With rev-vdW-DF2, we obtain for Pd2Se3S (P21) (ε_biax = +1% in the (001) plane) a cell parameter a of 5.836 Å, a b-axis lattice constant of 5.933 Å, a unit-cell parameter c of 7.195 Å, a mass density of 6.422 g/cc, a mean nearest-neighbour (NN) spacing of 2.365 Å and a shortest Pd–neighbor distance in the first coordination shell of 2.393 Å.